Q: What does HSE06 on r²SCAN geometries give for an O atom (bonded to 1 In, 2 Ga and 1 Zn at 1.88 to 2.29 Å) in amorphous InGaZnO4 (defect-free, quenched sample 7) (remark: such values missed their lab check; a learned potential made the glass)?
A: The nuclear quadrupole coupling constant C_Q of ¹⁷O is -3.15 MHz.